Computed values

| compound | symmetry | case | theory | remark | result |
|---|---|---|---|---|---|
| amorphous In-Ga-Zn oxide (In:Ga:Zn = 10:1:1) | - | In atom (bonded to 5 O; 3.65 Å from the defect) at an O vacancy with one H 2.6 Å away (charge -1; as H on metal; the missing O was bonded to 3 In; the metals nearest to the vacant site are In at 1.9 Å, In at 2.2 Å, In at 2.3 Å, In at 2.9 Å and Zn at 3.2 Å) | LAK on r2SCAN geometries | such values missed their lab check, which had only other elements; a learned potential made the glass; it may ionize in a larger cell; metals trap two of the electrons, and in HSE06 such forms are almost never as stable as charge +1 | quadrupole coupling C_Q of ¹¹⁵In -143 MHz |
| aluminum nitride (AlN) | - | Ti-H pair (Ti(Al)–H(i)), M_tot = 0 μ_B at q = +2, M_tot = 1 μ_B at q = +1, metastable state at q = +2 | DD-r2SCAN | one charge is never the lowest (negative U); the pair isn't bound at some charges; such barriers missed their lab check, and real ones can be far lower | Marcus capture barrier (electron capture at charge +2) 2.05 eV; classical capture barrier from the configuration-coordinate curves (hole capture at charge +1) 1.13 eV; Marcus capture barrier (hole capture at charge +1) 0.95 eV |
| complex of one oxygen vacancy and 2 hydrogen atoms near the interface of orthorhombic-phase Hf0.5Zr0.5O2(100) on amorphous SiO2 | - | in orthorhombic Hf0.5Zr0.5O2, 1.8 Å from interface 1 | HSE06 hybrid DFT | one site in one model | net spin moment (charge state -1) 1 μB; largest Hirshfeld spin of one atom, on Zr (charge state -1) 0.59 μB |
| ordered In0.25Al0.75As | P-43m | C at the As position (CAs), ordered compound, μ_i set to the pure elements | HSE06 hybrid DFT | not checked against measurements | formation energy with Fermi level in mid gap 2.26 eV; most stable charge with Fermi level in mid gap -1 e; formation energy with Fermi level at valence band top (charge -1) 3.34 eV |
| initially unpassivated niobium (110) surface with nitrogen adsorbed to an areal density of 19.6 atoms/nm² | - | reaction NH3(g) → N(surface) + 3/2 H2(g), periodic surface cell, 0.92 nm² in area | RPBE//r2SCAN+rVV10 | r2SCAN+rVV10 missed its lab check | mean reaction energy (from zero up to this coverage) -1.13 eV |
| As dangling bond (backed by two Ga and one As) with added OH near the interface of Al2O3 on As-terminated GaAs(001) | - | in GaAs, 1.2 Å from the lower As-terminated GaAs(001)/Al2O3 interface (no. 2) | HISS | one site in one model; one charge is only metastable; a lower structure may be missing; the passivant also bonds to other atoms; the passivant doesn't stay bonded at the defect; the defect moves or rebonds away from this site; a nearby site is lower; a lower state of another sort isn't counted; its depth differs with its charge; the same calculation in HSE06 missed its lab check | transition level above valence band of GaAs (-1/-2) -0.96 eV |
| reaction Rh(Me-amd)(CO)2* + O* → Rh(CH3NC(CH3)NCH2)(CO)2* + OH* on Rh(111) precovered with 10.2 O per nm² | - | 1.57 nm² cell, Me-amd: N,N'-dimethylacetamidinate | harmonic transition-state theory on r2SCAN+rVV10//rev-vdW-DF2 | the same calculation in rev-vdW-DF2 missed its lab check on clean surfaces' barriers; the barrier may be too high, as the path starts above the reactants' lowest state; the slab's lower magnetic state isn't used; may be too fast, as any rise to the separated fragments isn't counted | log10 of the forward rate constant in s⁻¹ (200 °C, per site at unit coverages) -4.6; log10 of the forward rate constant in s⁻¹ (300 °C, per site at unit coverages) -1.2; log10 of the forward rate constant in s⁻¹ (400 °C, per site at unit coverages) 1.2 |
| magnesium aluminate spinel | - | Ru interstitial defect (Ru(i)), Δμ_i = 0 for all elements, relative to the elemental phases | r2SCAN with HSE06 band edges | a lower state may be missing; not checked against measurements | formation energy with Fermi level in mid gap 7.18 eV; most stable charge with Fermi level in mid gap 2 e |
| surface reaction O3_ads → O2_ads + O_ads on Ir(111) with 7.8 × 10¹⁴ cm⁻² of preadsorbed CO | - | slab area 1.03 × 10⁻¹⁴ cm² per cell | r2SCAN+rVV10//rev-vdW-DF2 | the same calculation in rev-vdW-DF2 missed its lab check on clean surfaces' barriers; the layer rearranges into a higher form than its reference, and a lower one may exist; no saddle, as the path falls straight to the products; the top lies below the separated reactants or products | energy of the proposed path's top above the separately adsorbed products 2.08 eV; energy of the proposed path's top relative to the gas-phase reactant -2.85 eV |
| bare β-Ga2O3(010) | - | reaction GaCl3(en)* + 3 H* (on O) → Ga vacancy holding 3 H + GaCl3(en)(g) (en = ethylenediamine) at a top Ga atom (originally bonded to 3 O), 1.37 nm² cell | ωB97M-V//r2SCAN+rVV10 | not checked against measurements; a state may be metastable; the surface is metastable, as it has a lower form | desorption energy of the etch product 4.09 eV |
| Ce-doped polar orthorhombic ZrO2 (Pca2₁) with Ce on 6.25% of cation sites | - | ε_xx = ε_yy = +2% referred to the polar phase's (001) plane, this phase's own lowest-energy orientation, one SQS realization, Zr30Ce2O64 | HSE06 on r2SCAN+rVV10 geometries | not checked against measurements | energy relative to the polar Pca21 film -12.4 meV per formula unit |
| adsorbate-free amorphous Al2O3 | - | ligand transfer O* + COF2 → O-COF* + F*, which hands F to a top Al atom (originally bonded to 3 O), periodic surface cell, 1.11 nm² in area | RPBE//r2SCAN+rVV10 | not checked against measurements; a halogen has also taken the site of a surface O; one patch of a glass that a learned potential made | reaction energy (from the separated reactants to the product, at the best site found) -2.33 eV |
| SiF3CH3(ads) → CH3(ads) + SiF3(ads) on HfSi(210) (Si termination, cell axes b < c < a) | - | - | RPBE//rev-vdW-DF2 | not checked against measurements | reaction energy (each species adsorbed separately) 0.69 eV |
| O vacancy with 2 N in place of 2 O beside it near the interface of amorphous SiO2 on amorphous InGaZnO4 | - | a-InGaZnO4 side of interface 1, d = 6.4 Å | HSE06 hybrid DFT | one site in one model; the glass itself may hold the carrier; the defect moves or rebonds away from this site; a nearby site is lower; a lower state of another sort isn't counted; includes a wider rearrangement of the stack; an unsure charge correction; this method missed its lab check | transition level above valence band of amorphous InGaZnO4 (+6/0) 2.16 eV; transition level above valence band of amorphous InGaZnO4 (+5/0) 2.19 eV |
| amorphous oxide with a metal composition of In:Ga:Zn = 1:2:1 | - | O atom (bonded to 1 In and 2 Ga; 2.59 Å from the defect) at interstitial H (charge -1; as H on metal; nearest metals Ga at 1.6 Å, Ga at 1.8 Å, Ga at 2.8 Å, In at 3.0 Å and Ga at 3.2 Å) | r2SCAN meta-GGA | such values missed their lab check; a learned potential made the glass; usually not the lowest form at this charge | quadrupole coupling C_Q of ¹⁷O 3.94 MHz; field-gradient asymmetry η 0.52 |
| OH-terminated amorphous Ta2O5 (4.7 OH nm⁻²) | - | C atom (in C6H15O3Ti; bonded to 3 H and C; one of 4 alike) of the adsorbed product of the step O-Ti(OiPr)3* + H2O → O-Ti(OH)(OiPr)2* + iPrOH (earlier: Ti(OiPr)4 binds at O-H and loses OiPr as iPrOH), coverage = 0.79/nm2 | PBEsol ΔSCF on r2SCAN+rVV10 geometries | not checked against measurements; one small patch, and a learned potential made the glass; the surface is metastable, as it has a lower form; the product may have lower forms | core-level C 1s binding-energy shift (relative to C bonded to 3 H and C in gaseous Ti(OiPr)4) -1.00 eV |